formula	space group	system	functional	highest single-atom vibrational wavenumber with all other atoms frozen [cm^-1]	Einstein wavenumber along the intermediate principal axis (all other atoms fixed) [cm^-1]	single-atom vibrational frequency in the softest direction with all other atoms frozen [cm^-1]
w-aluminium nitride	-	(Si$_{\mathrm{Al}}$ + B$_{\mathrm{Al}}$) complex, charge -1, C1 symmetry, atom: the defect's Si, with 4 N as neighbours	r²SCAN	630	537	525
boron nitride	F$\bar{4}$3m	(H$_{\mathrm{i}}$ + Be$_{\mathrm{B}}$) complex, charge 0, Cs symmetry, atom: the defect's H, with 1 N and 1 Be as neighbours	r²SCAN	3202	1615	887